A titanium vacancy adjacent to an oxygen vacancy in anatase TiO2 (I41/amd, no. 141) (charge -1, spin 1/2, about Cs symmetry, nucleus: Ti with 6 O at 1.80 to 2.18 Å, 1.98 Å from the atom with the most spin, mean of 2 alike) was studied in r2SCAN on HSE06 geometries (remark: this charge is never the stable one; in a test radical the isotropic part was over 25% off the all-electron value), where its isotropic HFCC of titanium-47 equals 6.59 MHz and its dipolar hyperfine constant T for ⁴⁷Ti (A∥ = a_iso + 2T) equals -0.21 MHz.